Calculated properties

| compound | space group | case | theory | remark | substitution energy [eV] |
|---|---|---|---|---|---|
| ordered Ge₀.₆Si₀.₄ | No. 15 | point defect In_Ge (site 1 of 3), sublattice concentration 1/18 | DFT (PBEsol) | - | 1.01 |
| SnSi4C2Ge3 | Cm | Al substituting for Si (next to 2 C), 1 in 12 | hybrid DFT (HSE06) | doubtful: it includes the strain energy of another functional's geometry | -1.07 |
| γ′-TaCo₃ | - | point defect Si_Co, sublattice concentration 1/24 | DFT (r2SCAN) | - | -0.98 |
| In₃GaAl₂Sb₆ | No. 3 | point defect Si_Al, sublattice concentration 1/4 | DFT (r2SCAN) | doubtful | 1.65 |
| Ag₂InSe₂S | No. 9 | point defect Ga_In, sublattice concentration 1/6 | hybrid DFT (HSE06) | - | -0.20 |
| cubic dititanium carbide | - | point defect La_Ti, sublattice concentration 1/32 | DFT (LDA) | doubtful: it includes the strain energy of another functional's geometry | 3.03 |
| Ge3N4 | I41/amd | Nb substituting for Ge (4-fold site), 1 in 12 | PET-OMat-S (machine-learned potential) | - | -1.08 |
| AlSnO₃ | No. 162 | point defect Cd_Al, sublattice concentration 1/6 | r2SCAN+D3(BJ) | - | 8.24 |